Simulation summary

Ir9Nb2Rh (space group P4/mmm); DFT (r2SCAN); field gradient Vzz (Nb): -1.31 ×10²¹ V/m²; field gradient's asymmetry (Nb): 0.00; quadrupole coupling size (Nb): 10.1 MHz; highest NQR line (Nb): 1.69 MHz